Simulation summary

ZrAuZn₄ [P6/mmm, no. 191], +1.6% biaxial strain in the (11-20) plane; DFT-PBEsol; near-Fermi-level density of states (DOS, window half-width ≈ 0.2 eV) 0.410 states/eV per atom; energy relative to the unstrained structure 5.389 meV atom⁻¹; mean in-plane stress σ∥ (positive = tensile) 3.256 GPa
MoSi2-type Ti2Pd [I4/mmm], -4.5% biaxial strain in the (100) plane, other dimensions held; r2SCAN+D3(BJ); near-Fermi-level density of states (DOS, window half-width ≈ 0.2 eV) 0.568 states/eV per atom; Fermi-surface average of vF 4.471 10⁵ m/s; energy relative to the unstrained structure 78.17 meV atom⁻¹; mean in-plane stress σ∥ (positive = tensile) -19.68 GPa
TaCrMn [Imma]; DFT-r2SCAN; near-Fermi-level density of states (DOS, window half-width ≈ 0.2 eV) 0.862 states/eV per atom; spin polarization P close to the Fermi level 34.87 %; maximum site-projected spin moment 2.133 Bohr magnetons
LaPt₂As₂ [I4/mmm, no. 139]; AM05; near-Fermi-level density of states (DOS, window half-width ≈ 0.2 eV) 0.466 states/eV per atom
Sc2NbAlC [P4/mmm]; MS1; near-Fermi-level density of states (DOS, window half-width ≈ 0.2 eV) 0.587 states/eV per atom
VTiWSi₆ [P2, no. 3], on the lattice of ZrTiWSi6; SCAN; near-Fermi-level density of states (DOS, window half-width ≈ 0.2 eV) 0.399 states/eV per atom
Y₂Fe₄Si₃Ge [Amm2, no. 38], +2.4% biaxial strain in the (001) plane; DFT-r2SCAN; near-Fermi-level density of states (DOS, window half-width ≈ 0.2 eV) 0.679 states/eV per atom; energy relative to the unstrained structure 15.15 meV atom⁻¹; mean in-plane stress σ∥ (positive = tensile) 6.745 GPa
Rb₄PbP₂ [R3̄m, no. 166]; HISS; near-Fermi-level density of states (DOS, window half-width ≈ 0.2 eV) 0.878 states/eV per atom
Sc₃Te₂Se [P3̄m1, no. 164], -4.5% uniaxial strain along [0001]; rev-vdW-DF2; near-Fermi-level density of states (DOS, window half-width ≈ 0.2 eV) 0.725 states/eV per atom; energy relative to the unstrained structure 8.228 meV atom⁻¹; uniaxial normal stress (compression negative) -2.467 GPa
Hf₂MoN [Immm, no. 71]; rVV10; near-Fermi-level density of states (DOS, window half-width ≈ 0.2 eV) 0.664 states/eV per atom; Fermi-surface average of vF 2.956 10⁵ m/s
SrZn₂Al₂ [P4/mmm, no. 123]; optPBE-vdW; near-Fermi-level density of states (DOS, window half-width ≈ 0.2 eV) 0.325 states/eV per atom
Zr₃Ir₂PdAl₃ [P6̄2m, no. 189]; OFR2; near-Fermi-level density of states (DOS, window half-width ≈ 0.2 eV) 0.442 states/eV per atom
ZrCoAl₅ [P4/mmm, no. 123]; r2SCAN+rVV10; near-Fermi-level density of states (DOS, window half-width ≈ 0.2 eV) 0.299 states/eV per atom
YCuAu₂ [I4/mmm, no. 139]; r2SCAN+SOC; near-Fermi-level density of states (DOS, window half-width ≈ 0.2 eV) 0.437 states/eV per atom; Fermi-surface average of vF 7.563 10⁵ m/s
CaMn2Sn2 [I4/mmm], on the lattice of BaMn2Sn2; SCAN+rVV10; near-Fermi-level density of states (DOS, window half-width ≈ 0.2 eV) 0.255 states/eV per atom; maximum site-projected spin moment 4.087 Bohr magnetons
Sn2Si3C4Ge [P3m1], +0.5% uniaxial strain along [11-20]; LAK; near-Fermi-level density of states (DOS, window half-width ≈ 0.2 eV) 0.082 states/eV per atom
BaPt₂As [I4̄2d, no. 122]; DFT (LDA) (remark: doubtful); near-Fermi-level density of states (DOS, window half-width ≈ 0.2 eV) 0.276 states/eV per atom
YCuIn₃ [I4mm, no. 107]; DFT-PBEsol; near-Fermi-level density of states (DOS, window half-width ≈ 0.2 eV) 0.225 states/eV per atom; Hill-averaged shear modulus GH 34.16 GPa; aggregate Young's modulus Y (VRH) 88.93 GPa; c11 112.1 GPa; c12 56.09 GPa; c13 54.11 GPa
MgCuAl₄ [C2/m, no. 12]; DFT-HSE06; near-Fermi-level density of states (DOS, window half-width ≈ 0.2 eV) 0.284 states/eV per atom
TiReS₃Se [P3m1, no. 156]; r2SCAN+D3(BJ); near-Fermi-level density of states (DOS, window half-width ≈ 0.2 eV) 0.517 states/eV per atom; spin polarization P close to the Fermi level 63.20 %; maximum site-projected spin moment 0.455 Bohr magnetons
2H-Ag, +2.25% shear strain between [0001] and [11-20]; DFT (LDA); near-Fermi-level density of states (DOS, window half-width ≈ 0.2 eV) 0.276 states/eV per atom; Fermi-surface average of vF 13.30 10⁵ m/s; energy relative to the unstrained structure 0.158 meV atom⁻¹; shear stress τ 0.446 GPa
Ti4RhPd [P4/mmm], -3% biaxial strain in the (001) plane; DFT-HSE06; near-Fermi-level density of states (DOS, window half-width ≈ 0.2 eV) 0.342 states/eV per atom; energy relative to the unstrained structure 11.52 meV atom⁻¹; mean in-plane stress σ∥ (positive = tensile) -4.799 GPa
Y₆AlSn [P4/mmm, no. 123]; BEEF-vdW; near-Fermi-level density of states (DOS, window half-width ≈ 0.2 eV) 1.301 states/eV per atom
Zr5Mo [C2/m], +2.4% biaxial strain in the (001) plane, other dimensions held; SG4; near-Fermi-level density of states (DOS, window half-width ≈ 0.2 eV) 1.416 states/eV per atom
TaHf₂W₃ [P4/mmm, no. 123], on the lattice of TaNb2W3; OFR2; near-Fermi-level density of states (DOS, window half-width ≈ 0.2 eV) 1.211 states/eV per atom
LuZr₃ [Pmm2, no. 25]; DFT (LDA) (remark: doubtful: the average over energy may be far from the value at the Fermi level itself, and can even change the other way); near-Fermi-level density of states (DOS, window half-width ≈ 0.2 eV) 0.952 states/eV per atom; Fermi-surface average of vF 2.553 10⁵ m/s
Mo₅Ru [P4/mmm, no. 123], on the lattice of Ta5Ru; DFT-HSE06; near-Fermi-level density of states (DOS, window half-width ≈ 0.2 eV) 0.749 states/eV per atom
PtGaF₆ [C2/m, no. 12]; DFT-HSE06 (remark: doubtful: the average over energy may be far from the value at the Fermi level itself, and can even change the other way); near-Fermi-level density of states (DOS, window half-width ≈ 0.2 eV) 0.602 states/eV per atom
RhCd [P2₁3, no. 198]; MS-B86bl; near-Fermi-level density of states (DOS, window half-width ≈ 0.2 eV) 0.931 states/eV per atom
Mn₂Ge [P6₃/mmc, no. 194], +4.5% shear strain between [0001] and [11-20]; DFT (LDA); near-Fermi-level density of states (DOS, window half-width ≈ 0.2 eV) 1.116 states/eV per atom; spin polarization P close to the Fermi level -23.15 %; maximum site-projected spin moment 2.372 Bohr magnetons
TiVSi [P4/nmm, no. 129], -2% uniaxial strain along [100]; DFT-r2SCAN; near-Fermi-level density of states (DOS, window half-width ≈ 0.2 eV) 0.503 states/eV per atom; energy relative to the unstrained structure -0.766 meV atom⁻¹; uniaxial normal stress (compression negative) 0.578 GPa
CoPt3Al4 [R3], at 6 GPa; r2SCAN-L; near-Fermi-level density of states (DOS, window half-width ≈ 0.2 eV) 0.592 states/eV per atom